Compound, Space group, System, experiment, Theory, Result
KInSb4, Pnma, "temperature: 600, bands: hse06, carriers: electrons, doping: 19", -, "AMSET without the carriers' screening of phonons (r2SCAN's bands fitted to HSE06's, with spin-orbit coupling)", "1/τ_POP (electrons, pure crystal, 600 K) 43.3 per ps; S (AMSET, ne = 10¹⁹ cm⁻³, T = 600 K) -244 μV/K"
Al4TeS8 (100), "F-43m, no. 216", -, -, DFT (r2SCAN), surface energy 0.12 J/m^2
ScOF, "Pca2_1, no. 29", -, -, DFT (r2SCAN), magnetic moment per atom 0.00 Bohr magnetons per atom
Ge3Te2Cl6, P-3, -, -, DFT-PBEsol, formation energy -0.64 eV atom⁻¹
Mg2In4Se3S5, Cm, -, -, r2SCAN+rVV10, formation energy -0.99 eV atom⁻¹
Mg10N (10-11), "R-3m, no. 166", -, -, DFT (r2SCAN), surface energy 0.78 J/m^2
Au7Li, "Fm-3m, no. 225", spin-orbit: if heavy, -, "Ziman's formula (on r2SCAN's electron-phonon coupling, with PBEsol's spin-orbit correction)", "d ln ρe-ph/dT at T = 300 K (r2SCAN, SOC-corrected where applicable) 0.342 % per K"
Ni4Nb2O9, Pbcn, -, -, r2SCAN+U, compression modulus 180 GPa
Ca10V6O25, P-6, -, -, "r2SCAN+U, harmonic", "lowest ω_opt(Γ) (r2SCAN+U, < 0 if imaginary) -19 1/cm; highest Γ-point phonon frequency without LO-TO splitting (r2SCAN+U) 956 1/cm; r2SCAN+U frequency of the lowest cell-doubling zone-boundary phonon (imaginary modes listed as negative) 33 1/cm; frequency of the most unstable phonon mode from r²SCAN+U (negative, or 0 if all modes are stable) -19 1/cm; highest lattice vibrational frequency from r2SCAN with a Hubbard U correction 956 1/cm"
Ta2MgN3 (11-21), "P6_3/mcm, no. 193", -, -, DFT (r2SCAN), surface energy 2.64 J/m^2
Bi2SmLi, "P4/nmm, no. 129", -, -, "phonons alone in r2SCAN, at 300 K", electronic mean free path ℓ at T = 300 K calculated with r²SCAN 10.1 nm
La2Te3, "Pnma, no. 62", -, -, TASK, theoretical offset of the lowest direct gap above the band gap from the TASK meta-GGA 0.00 eV
C40 VSi2, -, -, "formation enthalpy -122 kJ/mol (298 K, Knudsen effusion mass spectrometry)", DFT (r2SCAN), formation energy -0.47 eV atom⁻¹
Be4MoO7, P63mc, -, -, DFT (r2SCAN), magnetic moment per atom 0.00 Bohr magnetons per atom
Al3RbGeSb2, "Ama2, no. 40", -, -, hybrid DFT (HSE06), formation energy -0.23 eV atom⁻¹
CoMn3TaSc, "P2_13, no. 198", -, -, "r2SCAN, at 300 K with vibrations", "mean atomic volume at T = 300 K (r²SCAN, lattice vibrations included) 15.12 A^3/atom"